{"compound": "AlP (F-43m) with Sn on 3.12% of the Al sites (7.6×10²⁰ cm⁻³)", "system": "periodic array of neutral dopants, at the undoped r2SCAN lattice, site symmetry -43m", "method": "DFT-r2SCAN", "remark": "not checked against measurements", "average bond length around Sn [Å]": 2.506, "Sn offset from the regular lattice position [Å]": 0.00, "average bond length of the replaced host atom before doping [Å]": 2.372}
{"compound": "reactant complex of the gas-phase reaction Al(CH3CH(CH3)O)(CH3)2 + SiF(OSiH3)3 → Al(CH3CH(CH3)O)(CH3)F + Si(CH3)(OSiH3)3", "system": "singlet; second reactant: a molecular model of a fluoride; surface modeled: silica", "method": "ωB97X-D3(BJ)", "Al–C separation for the bond that undergoes scission in the reaction [Å]": 1.95, "Mayer bond order of the Al–C bond broken in the reaction": 1.15, "Si–F separation for the bond that undergoes scission in the reaction [Å]": 1.58, "Mayer bond order of the Si–F bond broken in the reaction": 1.23, "separation of the aluminum and fluorine atoms between which the reaction forms a bond [Å]": 4.20, "Al-F Mayer bond order (bond formed by the reaction)": 0.00}
{"compound": "Cl substituted for Al at the (211) twin boundary of θ-phase CuAl2", "system": "one solute atom per 0.74 nm²", "method": "DFT-r2SCAN", "remark": "not checked against measurements", "change in Griffith work of interfacial separation per solute atom (Rice-Wang, negative if embrittling), solute kept at the site where cleavage finds it [eV]": -2.44, "ΔW_sep per unit area, no solute redistribution after cleavage [J/m²]": -0.53, "FS segregation energy of the solute from a substitutional site in bulk CuAl2, solute remaining at the site exposed by cleavage (negative = bound) [eV]": -3.13}
{"compound": "a 5-atom Pd cluster on monolayer 1T-PtSe2", "system": "lowest form found, unreacted with the surface", "method": "rev-vdW-DF2", "remark": "the same calculation in r2SCAN+rVV10 missed its lab check; rests on an intact structure that is metastable against reacting with the surface", "energy per atom to break the cluster up completely into isolated adatoms on the surface [eV]": 0.31, "energy cost of splitting off one atom as an isolated adatom [eV]": 0.45, "ΔE per atom relative to bulk metal [eV]": 1.26, "average energy per atom needed to remove all atoms of the cluster from the surface to vacuum as free atoms [eV]": 2.76, "fragmentation energy, N → 3 + 2 atoms, both fragments adsorbed [eV]": 0.72}
{"compound": "homogeneous gas reaction Hf(CH3O)4 + F → Hf(CH3O)3(HCHO) + HF (abstraction by F)", "method": "ωB97X-D3(BJ)", "molar reaction entropy ΔrS at T = 298 K and p = 1 bar [J/(mol K)]": 52.5, "zero-point energy difference (products minus reactants) [kJ mol⁻¹]": -14.1}
{"compound": "ordered Hf0.5Zr0.5O2", "space_group": "Pc, No. 7", "system": "fluorine-nitrogen pair (FO–NO), polar orthorhombic phase, Hf and Zr in alternate (001) planes, charge -1, spin 1/2, on the O site with 1 Hf and 2 Zr at a mean 2.11 Å and the O site with 2 Hf and 2 Zr at a mean 2.19 Å, about C1 symmetry, nucleus: Hf with 7 O at 2.05 to 2.26 Å, 3.24 Å from the atom with the most spin", "method": "r2SCAN on HSE06 geometries", "spin density integrated over the atom's Voronoi cell [electrons]": 0.079}
{"compound": "gaseous PH2(vinyl)", "system": "name: vinylphosphine", "method": "G0W0@ωB97X-D3(BJ)//ωB97X-D3(BJ)", "EB of occupied level 1 (numbered from the HOMO, degenerate levels grouped) [eV]": 9.9, "EB of occupied level 2 (numbered from the HOMO, degenerate levels grouped) [eV]": 10.5, "EB of occupied level 3 (numbered from the HOMO, degenerate levels grouped) [eV]": 12.5, "EB of occupied level 4 (numbered from the HOMO, degenerate levels grouped) [eV]": 13.7, "EB of occupied level 5 (numbered from the HOMO, degenerate levels grouped) [eV]": 14.5, "EB of occupied level 6 (numbered from the HOMO, degenerate levels grouped) [eV]": 16.3}
{"compound": "InGaZnO4 (amorphous)", "system": "O atom (bonded to 2 In and 1 Zn; 2.74 Å from the defect) at an O vacancy (charge +2; the missing O was bonded to 2 Ga and 1 Zn; nearest metals Zn at 2.1 Å, Ga at 2.4 Å, Zn at 2.9 Å, Ga at 2.9 Å and In at 3.1 Å)", "method": "DFT-r2SCAN", "remark": "not checked against measurements; a learned potential made the glass; without the cell's charged background, about 0.2 eV higher per unit of positive charge; with the core hole its sign may differ", "ΔEB(O 1s, initial state) with respect to the pristine-film O average [eV]": -0.62, "initial-state contribution to the O 1s binding energy shift, referenced to the same atom with no defect present [eV]": 0.44}
{"compound": "3C-SiC (space group F-43m) doped with 3.0×10²¹ cm⁻³ Se occupying 6.25% of the C sites", "system": "periodic array of neutral dopants, at the undoped r2SCAN lattice, no spin-orbit coupling", "method": "DFT-r2SCAN", "remark": "not checked against measurements", "free electrons per dopant": 2}
{"compound": "amorphous In-Zn mixed oxide with a molar In-to-Zn ratio of 1:2", "system": "H atom (of a hydroxyl; nearest O at 0.974 and 1.98 Å; its O has Zn at 2.04 Å (which has 4 O), In at 2.16 Å (6 O), Zn at 2.20 Å (5 O)) at interstitial H (charge +1; as a hydroxyl; nearest metals Zn at 2.4 Å, Zn at 2.5 Å, Zn at 2.5 Å, In at 2.6 Å and Zn at 2.6 Å)", "method": "LAK on r2SCAN geometries", "remark": "such values missed their lab check, which had only other elements; a learned potential made the glass", "NQCC C_Q for ²H [MHz]": 0.270, "quadrupolar asymmetry parameter ηQ": 0.04}
{"compound": "an antiparallel bilayer of Bi2Se3 in AbCaB CbAcB stacking", "system": "sites lettered from the bottom, anions in capitals", "method": "optB86b-vdW", "remark": "not checked against measurements", "valence band edge Ev relative to the vacuum above the top surface [eV]": -5.756, "EC − E_vac,top [eV]": -5.177}
{"compound": "gas-phase dissociative electron attachment e⁻ + MgCp(SiH3) → MgCp⁻ + SiH3", "method": "PBE0-D3(BJ)//ωB97X-D3(BJ)", "remark": "not checked against measurements", "thermochemical onset at 0 K [eV]": 1.64}
{"compound": "In-Ga-Zn oxide (amorphous, 2:3:1 metal atomic ratio)", "system": "Ga atom (bonded to 4 O; to 5 O without the defect; 3.02 Å from the defect) at interstitial H (charge +1; as a hydroxyl; nearest metals Ga at 2.4 Å, Ga at 2.6 Å, In at 2.7 Å, Ga at 2.8 Å and Ga at 3.0 Å)", "method": "LAK on r2SCAN geometries", "remark": "such values missed their lab check; a learned potential made the glass", "gallium-71 quadrupolar coupling C_Q [MHz]": 10.5}
{"compound": "C on O's site near the interface of amorphous Al2O3 on amorphous InGaZn4O7", "system": "1.9 Å into the amorphous InGaZn4O7 from interface 1", "method": "TASK", "remark": "one site in one model; the glass itself may hold the carrier; includes a wider rearrangement of the stack; an unsure charge correction; the same calculation in HSE06 missed its lab check", "thermodynamic transition level ε(+6/-2) relative to the valence band maximum of amorphous InGaZn4O7 [eV]": 1.51}
{"compound": "oxygen vacancy (V_O) in the vicinity of the HfO2/GaN(0001) interface", "system": "1.9 Å into the amorphous HfO2 from interface 2, the N face, (000-1), of GaN against HfO2, at a site bonded to 2 Hf", "method": "DFT-HSE06", "remark": "one site in one model; one charge is only metastable; this method missed its lab check; includes rebonding", "vertical charge transition level above the GaN VBM (charge 0 → +1) [eV]": 2.43, "reorganization energy in the final charge state, q = 0 → +1 [eV]": 0.94, "configuration-coordinate difference ΔQ between the +1 and 0 charge states [amu^½ Å]": 9.5}
{"compound": "an O vacancy with 2 N in place of 2 O beside it near the interface of orthorhombic HfO2(100) on amorphous SiO2", "system": "0.7 Å into the orthorhombic HfO2 from interface 1", "method": "DFT-HSE06", "remark": "one site in one model; a metastable level; involves a charge at which two N have bonded as N2 or its anion; the defect moves or rebonds away from this site; includes a wider rearrangement of the stack; this method missed its lab check", "ε(+5/+4) above the valence band of orthorhombic-phase HfO2 [eV]": 1.18, "ε(+3/+2) above the valence band of orthorhombic-phase HfO2 [eV]": 3.55, "ε(+2/+1) above the valence band of orthorhombic-phase HfO2 [eV]": 4.86}